crystal; case; method; remark; result
InGaZnO4 (amorphous, quench rate = 3 K/ps); "Zn atom (bonded to 4 O; 3.67 Å from the defect) at interstitial H (charge -1; as H on metal; nearest metals Ga at 1.7 Å, Zn at 1.9 Å, Ga at 2.4 Å, Ga at 2.6 Å and Ga at 3.2 Å)"; LAK on r2SCAN geometries; "such values missed their lab check; a learned potential made the glass; usually not the lowest form at this charge"; ⁶⁷Zn NQCC (C_Q) 24.9 MHz
SiO2(101) surface in the α-cristobalite phase with a silanol number of 4.9 OH/nm² (single silanols); "etch step (*O)2SiF2 + SF4(g) → (*O)SiF3 + *OSF3 (SF4 breaking the Si-O back bond; once the site has reacted with 1 HF), lateral cell size: 1.63 nm²"; HSE06-D3(BJ)//r2SCAN+rVV10 with a ωB97M-V cluster correction; not checked against measurements; "adsorption energy ΔE_ads of the unreacted species (more negative = more strongly bound) -0.46 eV; reaction energy ΔEr (product relative to isolated reactants) 0.47 eV"